Calculated properties

We ran PBEsol on In3Ga2As4Sb (space group R3m) and found that its elastic stiffness coefficient c44 is 24.50 GPa, its isotropic Poisson ratio (VRH) is 0.281, its calculated Vickers hardness (empirical relation) is 4.278 GPa, its longitudinal sound velocity vl (polycrystalline) is 4.101 km s⁻¹, its vt (polycrystal) is 2.263 km s⁻¹ and its Debye temperature (elastic) is 249.7 K.